{"compound": "MoRu4Al3", "space_group": "I4/mmm", "system": "neutral Ru-on-Mo antisite, 32-atom cell", "method": "rev-vdW-DF2", "electronic DOS in a window of about ±0.4 eV centered on the Fermi energy [states/eV per atom]": 0.588}